Computed values

hydroxylated (1̄11) surface of monoclinic ZrO₂ with 4.5 bridging OH groups per nm², surface Zr atom (bonded to 6 O, and to N of the adsorbate; 1.4 Å below the adsorbate-free surface's top heavy atom; one of 2 alike) beside intact adsorbed Hf(NEtMe)4, surface coverage 0.75 nm⁻² by r2SCAN+rVV10 (remark: at best metastable, as a reacted form is lower; a bond of the surface opens) -> shortest bond length Zr-O 2.08 Å, longest bond length Zr-O 2.29 Å, bond length Zr-N (to the adsorbate) 2.56 Å